SCAN predicts that the rhombohedral PbMgO3(11-20) surface (R3c) (10.8 Å film) has a calculated energy gap of 1.1 eV. Measurements on bulk CdTe (cubic, F-43m) find a band gap of 1.44 eV (direct). revPBE predicts that the (110) surface of CdTe (cadmium(II) telluride) (11.7 Å film) has a calculated energy gap of 1.3 eV. PW91 predicts that the (10-10) surface of ZrTi2N3 (P-3m1) (5.3 Å film) has a calculated energy gap of 0.0 eV. HSE06@PBE predicts that an ultrathin sheet of orthorhombic AsN (arsenic mononitride) (Cmc2_1) (1 layer) has a calculated energy gap of 2.8 eV. DFT-PBEsol gives the tetragonal GaLi2PTe(110) surface (P4/mmm) (5.1 Å film) a calculated energy gap of 0.0 eV. In experiments on ZrO2 (phase not stated), the band gap is 5.8 eV (gate oxide). HSE06@PBE predicts that the ferroelectric orthorhombic zirconium(IV) oxide(100) surface (7.8 Å film) has a calculated energy gap of 5.5 eV. DFT-PBE predicts that the orthorhombic NiFeB2(010) surface (Pmc2_1) (7.8 Å film) (remark: doubtful) has a calculated energy gap of 0.0 eV. HSE06@PBE predicts that the trigonal ordered CdSe0.5Te0.5(11-20) surface (P3m1) (6.7 Å film) has a calculated energy gap of 2.4 eV. HSE03 predicts that CsRb3IrCuC4 (P3m1) has a calculated energy gap of 1.2 eV. DFT (LDA) gives orthorhombic InAlAsSb (Pmm2) a calculated energy gap of 0.2 eV. hybrid DFT (HSE06) predicts that the (100) surface of monoclinic AlNbO4 (aluminum orthoniobate) (P2_1) (14.6 Å film) has a calculated energy gap of 4.0 eV. hybrid DFT (HSE06) gives the (110) surface of NaLiCl2 (P4/mmm) (5.4 Å film) a calculated energy gap of 6.6 eV. DFT (r2SCAN) gives tetragonal Bi3MgLi4 (I4/mmm) a calculated energy gap of 0.0 eV. As measured, Si0.5Ge0.5 (alloy, amorphous) has an optical gap of 1.43 eV (film, hydrogenated a-Si,Ge:H, about 50 at.% Ge, magnetron sputtered, Tauc plot). hybrid DFT (HSE06) predicts that the (110) surface of zinc-blende SiGe (F-43m) (7.9 Å film, hydrogen-capped) has a calculated energy gap of 2.0 eV. hybrid DFT (HSE06) predicts that rhombohedral TaAgNaSbO6 (R3) has a calculated energy gap of 3.5 eV. r2SCAN+D4+SOC predicts that the monoclinic SrBa2Si6(010) surface (C2/m) (4.0 Å film) has a calculated energy gap of 0.0 eV.